Simulation summary

Calculations on the reaction SiH4(g) → SiH3* + H* (dissociative adsorption) at the two atoms of one dimer (bare Si and bare Si) on clean Si(001)-(2×1) under +3.0% biaxial strain (lateral cell area of 2.51 nm²) with transition-state theory on HSE06-D3(BJ)//r2SCAN+rVV10 (remark: r2SCAN+rVV10 missed its lab check on barriers) yield a log10[k(800 °C)/s⁻¹], starting from the adsorbed state of 11.2 and a log10[k(1000 °C)/s⁻¹], starting from the adsorbed state of 11.3. With transition-state theory on RPBE//r2SCAN+rVV10, we obtain for the reaction Ge2H5* → GeH2* + GeH3* (decomposition of an adsorbed fragment; the group's GeH3 moves to a surface Ge atom that is three or more bonds from its site, and its Ge atom bonds to a surface Ge atom that is bonded to its site) at the two atoms of one dimer (Ge-Ge2H5 and Ge-H) on Ge-terminated Si(001)-(2×1), clean apart from the reaction site, with Ge as the top atomic layer (lateral cell area of 2.36 nm²) (remark: r2SCAN+rVV10 missed its lab check on barriers; a lower path may exist; other bonds change too) a log10 of the rate coefficient for crossing the barrier, in s⁻¹, at 400 °C of -1.6, a log10 of the rate coefficient for crossing the barrier, in s⁻¹, at 600 °C of 2.1, a log10 of the rate coefficient for crossing the barrier, in s⁻¹, at 800 °C of 4.3 and a log10 of the rate coefficient for crossing the barrier, in s⁻¹, at 1000 °C of 5.9. Calculations on the reaction O-SiH3* + H2O + H2O → O-SiH2(OH)* + H2 + H2O (co-reactant's ligand exchange; following O-H* + SiH3(NiPr2) → O-SiH3* + HNiPr2; the grafted Si is bonded to one O of the surface) on α-cristobalite SiO2(101) with 4.9 single silanols per nm² (1.63 nm² cell) with transition-state theory on ωB97M-V//r2SCAN+rVV10 with a CCSD(T) cluster correction (remark: r2SCAN+rVV10 missed its lab check on barriers; a higher saddle may lie on the way) yield a log10[k(100 °C)/s⁻¹], starting from the adsorbed state of -8.2, a log10[k(200 °C)/s⁻¹], starting from the adsorbed state of -4.1, a log10[k(300 °C)/s⁻¹], starting from the adsorbed state of -1.5 and a log10[k(400 °C)/s⁻¹], starting from the adsorbed state of 0.3. With transition-state theory on rev-vdW-DF2//r2SCAN+rVV10, we obtain for the reaction CH3* → CH2* + H* (decomposition of an adsorbed fragment; the group's H moves to a surface C atom that is bonded to its site) at two bonded surface atoms (Si-CH3 and bare C) on 4H-SiC(11-20) that is otherwise covered with H (lateral cell area of 1.07 nm²) (remark: r2SCAN+rVV10 missed its lab check on barriers) a log10 of the rate coefficient for crossing the barrier, in s⁻¹, at 1100 °C of 6.9, a log10 of the rate coefficient for crossing the barrier, in s⁻¹, at 1350 °C of 7.9 and a log10 of the rate coefficient for crossing the barrier, in s⁻¹, at 1600 °C of 8.6.